Calculated properties

## a-Al<sub>2</sub>O<sub>3</sub> (7.2 OH/nm²), C atom (in C11H24N3Zr; bonded to H, 2 C and Zr; one of 5 alike) of reacted ZrCp(NMe2)3 (turned into C11H24N3Zr (with H from the slab, on O)), adsorption density 0.45 nm⁻²
HSE06 ΔSCF on r2SCAN+rVV10 geometries results
remark: its lab check passed, but had no case like this; one small patch, and a learned potential made the glass; the surface is metastable, as it has a lower form; other products may be lower
core-level C 1s binding energy (from the vacuum level of the adsorbate-free surface, calibrated to one measured line): 290.49 eV

## V_O carrying 2 extra F atoms near the amorphous Al<sub>2</sub>O<sub>3</sub>/orthorhombic Hf<sub>0.5</sub>Zr<sub>0.5</sub>O<sub>2</sub>(100) interface, a-Al<sub>2</sub>O<sub>3</sub> side of interface 1, d = 0.7 Å
r2SCAN meta-GGA results
remark: one site in one model; shallow levels aren't counted
stable charge with the Fermi level at the VBM of orthorhombic Hf0.5Zr0.5O2: 1 e
stable charge with the Fermi level at the CBM of orthorhombic Hf0.5Zr0.5O2: 0.00 e

## orthorhombic antimony selenide (space group Pnma, no. 62), B<sub>Se</sub> center, Wyckoff position 4c, coordinated by 5 Sb at an average distance of 3.00 Å
HSE06 hybrid DFT results
distance from the B atom to its nearest neighbour, Se (charge +5): 1.90 Å
displacement of the B atom from the lattice site (charge +5): 3.18 Å
distance from the B atom to its nearest neighbour, Se (charge +3): 2.03 Å
displacement of the B atom from the lattice site (charge +3): 2.52 Å
distance from the B atom to its nearest neighbour, Se (charge +1): 2.02 Å
displacement of the B atom from the lattice site (charge +1): 2.94 Å

## the reaction MoF5* → MoF4* + F* on Si-terminated Mo3Si(110) precovered with 14.8 H per nm², 1.35 nm² cell
rev-vdW-DF2 results
remark: this method missed its lab check on clean surfaces' barriers; the layer rearranges into a higher form than its reference, and a lower one may exist; it may split as it lands; further bonds break past the saddle
activation barrier from the adsorbed reactant: 0.41 eV

## amorphous In-Ga-Zn oxide (In:Ga:Zn = 1:3:6), O atom (bonded to 5 Zn; 2.90 Å from the defect) at an O vacancy (charge 0; the missing O was bonded to 1 Ga and 3 Zn; nearest metals Zn at 1.5 Å, Ga at 1.6 Å, Zn at 2.0 Å, Zn at 2.7 Å and Zn at 3.5 Å)
HSE06 on r2SCAN geometries results
remark: such values missed their lab check; a learned potential made the glass
quadrupole coupling C_Q of ¹⁷O: 3.85 MHz

## amorphous InGaZnO<sub>4</sub> with a surface OH density of 6.9 nm⁻², band of the O-H stretch of weakly hydrogen-bonded OH bonded to two Zn (one mode per cell) at the reacting site after the step O-H* + MoO2Cl2 → O-MoO2Cl* + HCl, in-plane cell area of 1.2 nm²
r2SCAN+rVV10 results
remark: such values missed their lab check in r2SCAN+rVV10; one small patch, and a learned potential made the glass; the product may have lower forms; rough for a hydrogen-bonded group
anharmonic wavenumber (Morse estimate): 3512 cm-1

## indium segregated at the Mo(110)∥Si-terminated 3C-SiC(111) coincidence interface, solute coverage 1 atom per 0.84 nm², 6:5 coincidence cell, 19.5° rotation, SiC strained 2.3% and 0.2%
RPBE results
remark: not checked against measurements; an idealized interface, with no sites tried inside the SiC
segregation energy from a substitutional site in bulk Mo (negative if bound) (most stable site): -0.11 eV

## diamond-cubic germanium, Ni<sub>Ge</sub> center
r2SCAN with HSE06 band edges results
remark: an unsure finite-size correction; unreliable, as a larger cell changes the relaxation energy greatly; this method missed its lab check on levels
relaxation energy (electron capture at charge 0): 0.14 eV

## rutile SnO2 (space group P42/mnm), Ag on Sn's site, charge -1, spin 1, about D2h symmetry, nucleus: O with 2 Sn at 2.02 Å and 1 Ag at 2.14 Å, 2.14 Å from the atom with the most spin, mean of 4 alike
r2SCAN on HSE06 geometries results
remark: in a test radical the isotropic part was over 25% off the all-electron value
isotropic ¹⁷O hyperfine coupling a: -40.1 MHz
axial ¹⁷O hyperfine coupling b (A∥ = a + 2b): -14.9 MHz

## H-covered Si(110) (one H on each first-layer Si) after incorporating 0.8 HCl units per nm² of surface, recoil ejection of Cl from the surface, PKA: Cl with 1 Cl–Si bond to the surface, depth from topmost atom: 0.85 Å, E<sub>PKA</sub> = 5.128 eV, direction: outward normal, cell: 1.25 nm², temperature: 0 K, one trajectory
r2SCAN molecular dynamics results
gain in potential energy (at 10.04 fs): 0.75 eV
gain in potential energy (at 21.86 fs): 1.80 eV
gain in potential energy (at 35.03 fs): 2.65 eV
gain in potential energy (at 50.43 fs): 3.39 eV
gain in potential energy (at 72.43 fs): 3.95 eV
gain in potential energy (at 96.63 fs): 4.13 eV

## alpha-quartz SiO2 (space group P3221), Mg on Si's site next to interstitial Li, net spin 1 μB at charge 0 and 0 μB at charge -1
r2SCAN meta-GGA results
remark: such energies were too low in their lab check
vertical emission energy if radiative (electron capture at charge 0): 4.52 eV
vertical photoionization energy (electron release from charge -1): 5.94 eV
vertical emission energy if radiative (hole capture at charge -1): 0.66 eV
vertical photoionization energy (hole release from charge 0): 2.08 eV

## alpha-silicon nitride (space group P31c, no. 159), Y<sub>Si</sub> center, Wyckoff position 6c, coordinated by 4 N at an average distance of 1.74 Å
HSE06 hybrid DFT results
remark: a charge may not be stable; the carriers may be the host's own; not checked against measurements
lowest stable charge: -5 e

## In-Ga-Zn oxide (amorphous, 3:1:1 metal atomic ratio), O atom (bonded to 2 In and 2 Zn; 3.31 Å from the defect) at an O vacancy (charge +2; the missing O was bonded to 3 In and 1 Zn; nearest metals In at 2.5 Å, In at 2.6 Å, Zn at 2.7 Å, In at 2.9 Å and In at 3.4 Å)
r2SCAN meta-GGA results
remark: such values missed their lab check; a learned potential made the glass; the sign means little, as η is near 1
quadrupole coupling C_Q of ¹⁷O: -2.06 MHz
field-gradient asymmetry η: 0.91

## Ir(CH<sub>2</sub>CHCH<sub>2</sub>)<sub>3</sub>(ads) → Ir(CH<sub>2</sub>CHCH<sub>2</sub>)<sub>2</sub>(CH<sub>2</sub>CHCH)(ads) + H(ads) on Ir(111) at a CH<sub>2</sub>CHCH<sub>2</sub> precoverage of 1.9 nm⁻², in-plane cell area 1.61 nm²
RPBE//rev-vdW-DF2 results
remark: the reactant is unbound in this method, so this means little
activation barrier from the adsorbed reactant: 0.08 eV

## (100) LiF surface, reaction Li* + F* + CH3SH(g) → Li vacancy + Li(SCH3)(g) + HF(g) at a top Li atom (originally bonded to 5 F), surface area of 1.18 nm² per cell
rev-vdW-DF2//r2SCAN+rVV10 results
remark: r2SCAN+rVV10 missed its lab check on which materials etch
overall reaction energy per atom removed: 4.65 eV

## a shorted capacitor of wurtzite Al0.67Sc0.33N (0001) on Mo(110) and under Ti-ended TiN(111), 8 cation planes thick, ordered alloy with zigzag chains of the rarer cation, bcc Mo and rock-salt TiN strained to fit the film, abrupt single-domain model, at the top electrode
r2SCAN+rVV10 results
remark: this method missed its lab check; the top electrode is strained by up to 5.6%; includes any change in the interface's bonding
change in the electron barrier on polarization switching (pointing away from the electrode minus toward it): -1.11 eV
effective screening length: -0.044 Å

## baddeleyite (zirconia), Ta<sub>Zr</sub> center, charge 0, spin 1/2, about C1 symmetry, nucleus: Zr with 7 O at 2.05 to 2.28 Å, 3.44 Å from the atom with the most spin
PBEsol on HSE06 geometries results
remark: not checked against measurements
quadrupole coupling eQVzz/h of ⁹¹Zr: -21.8 MHz

## the gas-phase ligand exchange MnCp2 + Al(CH3)3 → Mn(CH3)Cp + Al(CH3)2Cp
ωB97X-D3(BJ) results
Mn-C distance (new bond in the first product): 2.06 Å
Mn-C Mayer bond order (new bond in the first product): 1.02
Hirshfeld charge on the Mn in the first product: 0.41 e
Al-C distance (new bond in the second product): 2.26 Å
Al-C Mayer bond order (new bond in the second product): 1.88
Hirshfeld charge on the Al in the second product: 0.50 e

## substitution of C<sub>2</sub>H<sub>3</sub>O<sub>3</sub>⁻ for H<sub>2</sub>O in aqueous [Ce(H<sub>2</sub>O)<sub>8</sub>]³⁺ to form [Ce(C<sub>2</sub>H<sub>3</sub>O<sub>3</sub>)(H<sub>2</sub>O)<sub>7</sub>]²⁺, ligand, in any protonation state: glycolate
ωB97M-V/SMD//B3LYP-D4 with no outer waters results
remark: this method missed its lab check; the method's mean absolute error on like measurements is 9.3 log units
log10 of the binding constant at 25 °C: 5.2
standard Gibbs energy of reaction at 25 °C: -29.9 kJ/mol

## reaction CoCp2* → Co(cyclo[CCHCHCHCH])(Cp)* + H* on Co/Si-terminated CoSi(100) precovered with 3.8 I per nm², in-plane cell area 1.56 nm²
optB88-vdW//rev-vdW-DF2 results
remark: the same calculation in rev-vdW-DF2 missed its lab check on clean surfaces' barriers; the search may have missed a lower arrangement of the layer; any barrier to entering the layer is left out
energy of the transition state relative to the gas-phase reactant: -1.96 eV

## gas-phase dissociation MgCp2(NH3) → MgCp2 + NH3
ωB97M-V//ωB97X-D3(BJ) results
remark: not checked against measurements
bond dissociation energy at 0 K: 0.37 eV

## the C40 VSi2(0001) / 4 atomic planes of hcp Ru(0001) / C40 VSi2(0001) junction, listed from the bottom up, matched at 1:3:1 surface cells, strained by up to 2.2%, close-packed rows parallel
r2SCAN + Landauer transport results
remark: this method missed its lab check on sharp joins of pure metals; an idealized interface
specific resistance: 4.11 fΩ m²

## α-quartz germanium dioxide (space group P3<sub>1</sub>21, no. 152), Rh<sub>Ge</sub> center
r2SCAN with HSE06 band edges results
remark: less sure for a partly filled d or f shell; a charge may not be stable; an unsure finite-size correction; the host's gap may be too narrow
transition level above valence band (-1/-3): 5.45 eV
transition level below conduction band (-1/-3): 0.04 eV

## free-standing (011) slab of polar orthorhombic (Pca21) Hf<sub>0.5</sub>Zr<sub>0.5</sub>O<sub>2</sub> with 8 cation layers, [001] polar axis, Hf and Zr on alternating atomic planes, NH<sub>3</sub> adsorbed on both surfaces at 3 per 37 Å² each
one-shot HSE06 on r2SCAN+rVV10 orbitals and geometries results
remark: not checked against measurements; includes the effect of the field from its faces' net charge; the bare film is only metastable; it may have no barrier to the lower form; only metastable
energy change from the bare film (per NH3 taken up, negative if favorable): -0.838 eV

## wurtzite aluminum nitride, Na<sub>Al</sub> center, charge 0, spin 1, about Cs symmetry, nucleus: Al with 4 N at 1.87 to 1.88 Å, 1.88 Å from the atom with the most spin, mean of 2 alike
DD-PBE0 on HSE06 geometries results
quadrupole coupling eQVzz/h of ²⁷Al: 3.89 MHz
net spin on the atom (in its Voronoi cell): -0.003 electrons

## reaction Hf(CpH)(NH2)Cl2* → Hf(CpH)(NH2)Cl* + Cl* on Hf/N-terminated HfN(100)
r2SCAN+rVV10//rev-vdW-DF2 results
remark: this method puts whole depositions too far uphill
reaction energy (each species adsorbed separately): 0.02 eV

## In-Ga-Zn oxide (amorphous, 5:1:6 metal atomic ratio), In atom (bonded to 6 O; 3.63 Å from the defect) at an O vacancy (charge +2; the missing O was bonded to 1 In and 2 Zn; nearest metals In at 2.2 Å, Zn at 2.7 Å, Zn at 2.8 Å, Zn at 2.8 Å and Zn at 3.0 Å)
HSE06 on r2SCAN geometries results
remark: such values missed their lab check, which had only other elements; a learned potential made the glass; includes a lasting rearrangement of the glass
quadrupole coupling C_Q of ¹¹⁵In: 131 MHz

## the reaction MoO2Br2* → MoO2Br* + Br* on Mo(321) precovered with 5.4 Al per nm², 1.11 nm² cell
RPBE//rev-vdW-DF2 results
remark: it may split as it lands
activation barrier from the adsorbed reactant: 0.45 eV

## amorphous GaZnO_x (Ga/Zn = 5/1), Ga atom (with a share of the trapped electrons; neighbours O at 1.90, 1.93 and 1.95 Å; nearest metal Ga at 2.41 Å; 3.92 Å from the defect) at interstitial H (charge -1; as a hydroxyl; nearest metals Zn at 2.5 Å, Ga at 2.5 Å, Ga at 2.6 Å, Ga at 2.6 Å and Ga at 2.8 Å)
r2SCAN ΔSCF results
remark: not checked against measurements; a learned potential made the glass; metals trap two of the electrons; without the cell's charged background, about 0.2 eV higher per unit of positive charge
core-level Ga 2p binding-energy shift (relative to its element's mean in the defect-free film): -0.32 eV

## clean Co(0001), ordered monolayer of the carboxylic acid C11H5F17O2 (R-COOH → RCOO* + ½ H2, R = 1H,1H,2H,2H-perfluorodecyl), 3.17 molecules per square nanometre, with 1 in the computational cell
optB88-vdW on rev-vdW-DF2 geometries results
remark: not checked against measurements; uncertain by about 0.2 μB
change in the ferromagnetic slab's spin moment on coating: -0.1 μB per molecule

## amorphous GaZnO_x (Ga/Zn = 1/1), O atom (bonded to 3 Ga; 2.49 Å from the defect) at an O vacancy with one H 2.4 Å away (charge -1; as H on metal; the missing O was bonded to 1 Ga and 2 Zn; the metals nearest to the vacant site are Ga at 1.4 Å, Zn at 1.6 Å, Zn at 1.7 Å, Ga at 3.3 Å and Ga at 3.4 Å)
LAK on r2SCAN geometries results
remark: such values missed their lab check; a learned potential made the glass; metals trap two of the electrons
quadrupole coupling C_Q of ¹⁷O: 5.20 MHz

## reaction CO2* → CO* + O* on Si-terminated tetragonal MoSi2(112) precovered with 9.7 CO per nm², in-plane cell area 1.24 nm²
harmonic transition-state theory on r2SCAN+rVV10//rev-vdW-DF2 results
remark: the same calculation in rev-vdW-DF2 missed its lab check on clean surfaces' barriers; the surface itself rearranges; the layer rearranges into a lower form than its reference; an adsorbed state may be short-lived; the layer has a lower arrangement that the search missed; the layer rearranges into a higher form than its reference, and a lower one may exist; may include a further rebuilding of the surface; the products may have a lower form, or attract; may be too fast, as any rise to the separated fragments isn't counted
log10 of the backward rate constant in s⁻¹ (300 °C, per site at unit coverages): 13.1